First-principles data

A Ga atom (bonded to 4 O; to 5 O without the defect; 3.73 Å from the defect) at an O vacancy with one H 3.9 Å away (charge +1; as H on metal; the missing O was bonded to 3 Ga; the metals nearest to the vacant site are Ga at 1.8 Å, Ga at 2.1 Å, Ga at 2.4 Å, Ga at 2.9 Å and Ga at 3.2 Å) in amorphous Ga-Zn-O with Ga:Zn = 5:1 was studied in HSE06 on r2SCAN geometries (remark: such values missed their lab check; a learned potential made the glass), where its ⁷¹Ga NMR quadrupolar coupling parameter C_Q equals 16.2 MHz.
Within HSE06 on r2SCAN geometries, a Ga atom (bonded to 5 O; 3.80 Å from the defect) at an O vacancy (charge +2; the missing O was bonded to 3 Ga; nearest metals Ga at 1.9 Å, Ga at 2.2 Å, Ga at 2.6 Å, In at 2.8 Å and Ga at 3.1 Å) in amorphous In-Ga oxide (In:Ga = 1:2) (remark: such values missed their lab check; a learned potential made the glass; includes a lasting rearrangement of the glass) is found to have a ⁷¹Ga NMR quadrupolar coupling parameter C_Q of -9.2 MHz.